First-principles data

| Formula | Space group | System | Theory | Remark | Result |
|---|---|---|---|---|---|
| Al3C3Ta5Zr | Cm | - | HSE03 | - | N(E) within ~0.4 eV of EF 0.247 states/eV per atom; enthalpy of mixing ΔH_mix from the R3m end members Zr2AlC and Ta2AlC -13.72 meV atom⁻¹ |
| GaNV3 | Cmcm | - | HSE06 | - | N(E) within ~0.4 eV of EF 0.477 states/eV per atom |
| CoV | P4/mmm | - | SOGGA | - | N(E) within ~0.4 eV of EF 1.173 states/eV per atom |
| 3R-NbS2 | - | - | vdW-DF2 | - | N(E) within ~0.4 eV of EF 0.759 states/eV per atom |
| L12 Ni3Ge | Pm-3m | - | HISS | - | N(E) within ~0.4 eV of EF 0.418 states/eV per atom |
| GeNbZr | P4/nmm | - | r2SCAN+SOC | - | N(E) within ~0.4 eV of EF 0.447 states/eV per atom |
| AlCZr2 | R3m | - | HSE03 | - | N(E) within ~0.4 eV of EF 0.326 states/eV per atom |
| B2TaW | C2 | - | r²SCAN | - | N(E) within ~0.4 eV of EF 0.313 states/eV per atom; maximum zone-centre vibrational frequency of the computational cell 680.1 cm⁻¹ |
| Sn3PbGe4Si4 | P1 | - | r²SCAN | - | N(E) within ~0.4 eV of EF 0.054 states/eV per atom; maximum zone-centre vibrational frequency of the computational cell 423.0 cm⁻¹; enthalpy of mixing ΔH_mix from the C2/m end members SnGeSi and PbGeSi 4.067 meV atom⁻¹ |
| B2In5NSb6 | R3m | - | r2SCAN+D3(BJ)-ATM | - | N(E) within ~0.4 eV of EF 0.184 states/eV per atom |
| FeSi | R-3m | - | WC | - | N(E) within ~0.4 eV of EF 0.513 states/eV per atom |
| ordered Hf0.5Zr0.5V5 | C2/m | - | TM | - | N(E) within ~0.4 eV of EF 1.633 states/eV per atom |
| TaPd3Si2 | P4/mmm | - | HSE06 | - | N(E) within ~0.4 eV of EF 0.492 states/eV per atom |
| Ca2NNiPt | P4/mmm | - | LDA | - | N(E) within ~0.4 eV of EF 0.396 states/eV per atom |
| Ti4VMo3C4 | R3m | - | r2SCAN+SOC | - | N(E) within ~0.4 eV of EF 0.767 states/eV per atom |
| Co2SnZn | I4/mmm | - | vdW-DF | - | N(E) within ~0.4 eV of EF 0.682 states/eV per atom; near-EF spin polarization 7.74 %; maximum local spin moment 0.249 Bohr magnetons |
| LaAgIn5 | P4/mmm | - | r²SCAN | - | N(E) within ~0.4 eV of EF 0.410 states/eV per atom |
| HfSe6Te2Zr3 | P3m1 | +1.5% biaxial strain in the (0001) plane | LDA | - | N(E) within ~0.4 eV of EF 0.245 states/eV per atom |
| ZrTiNbGa | Cmm2 | - | PBEsol | - | N(E) within ~0.4 eV of EF 1.057 states/eV per atom; maximum zone-centre vibrational frequency of the computational cell 242.9 cm⁻¹ |
| CuFe2Pd4Pt | Cmmm | - | PBEsol+SOC | - | N(E) within ~0.4 eV of EF 0.815 states/eV per atom; maximum local spin moment 3.204 Bohr magnetons; maximum absolute local orbital moment 0.097 Bohr magnetons |
| CrFe2Pd2 | Fmmm | - | PBEsol | doubtful | N(E) within ~0.4 eV of EF 1.122 states/eV per atom; near-EF spin polarization -11.68 %; maximum zone-centre vibrational frequency of the computational cell 285.9 cm⁻¹; maximum local spin moment 2.145 Bohr magnetons |
| MgO4Ru | P2/c | - | HSE03 | - | N(E) within ~0.4 eV of EF 0.374 states/eV per atom |
| O2Pb | I41/amd | - | revTPSS | - | N(E) within ~0.4 eV of EF 0.745 states/eV per atom |
| NbPt2S6Se2Ta | Cm | -4.5% biaxial strain in the (001) plane | HSE06+D3(BJ) | - | N(E) within ~0.4 eV of EF 0.237 states/eV per atom; strain energy per atom 35.53 meV atom⁻¹; mean in-plane stress σ∥ (positive = tensile) -7.548 GPa |
| Ta2ZrCN2 | Pm | - | HSE06 | - | N(E) within ~0.4 eV of EF 0.303 states/eV per atom |
| NiSi3Sr | Fmm2 | - | r²SCAN | - | N(E) within ~0.4 eV of EF 0.293 states/eV per atom |
| Y3LuGa2B2 | Cm | - | HSE06 | - | N(E) within ~0.4 eV of EF 0.436 states/eV per atom; maximum zone-centre vibrational frequency of the computational cell 441.9 cm⁻¹ |
| Ca3Be2Cu2As4 | P-3m1 | - | PBEsol | - | N(E) within ~0.4 eV of EF 0.159 states/eV per atom; Voigt–Reuss–Hill shear modulus 45.08 GPa; Hill-averaged Young's modulus 112.2 GPa; elastic constant C11 161.3 GPa; elastic constant C12 51.00 GPa; elastic constant C13 37.15 GPa |
| Ba2GeSi3Sr2Zn4 | I4mm | - | BLYP | doubtful | N(E) within ~0.4 eV of EF 0.199 states/eV per atom |
| Al5Pd | I4/mcm | - | SG4 | - | N(E) within ~0.4 eV of EF 0.279 states/eV per atom |
| GeTe2Y3 | C2/m | - | r²SCAN | - | N(E) within ~0.4 eV of EF 0.331 states/eV per atom |
| La2GaSi3 | C2 | - | r2SCAN+SOC | - | N(E) within ~0.4 eV of EF 0.380 states/eV per atom |